Simulation summary

the reaction CH3C* → CH3* + C* on Rh(111); rev-vdW-DF2; d(C–C) at the saddle point for the bond being cleaved: 2.07 angstrom; absolute value of the transition-state imaginary frequency, frozen slab: 385 1/cm; q_Bader(ads) at the TS: -0.32 e; ZPE correction to the forward barrier: -0.07 eV
decomposition of surface-bound CH₂C(C)C(C)CH₂ to 2 surface-bound CH₂CC fragments on the Ru(101̄5) facet; rev-vdW-DF2; d(C–C) at the saddle point for the bond being cleaved: 1.98 angstrom; absolute value of the transition-state imaginary frequency, frozen slab: 512 1/cm; q_Bader(ads) at the TS: -1.38 e; ZPE correction to the forward barrier: -0.07 eV
c-[CCCHCHCHCH]* → CHCHCHCHCC* on Mo(111); rev-vdW-DF2; d(C–C) at the saddle point for the bond being cleaved: 2.02 angstrom; absolute value of the transition-state imaginary frequency, frozen slab: 381 1/cm; q_Bader(ads) at the TS: -1.98 e; ZPE correction to the forward barrier: -0.08 eV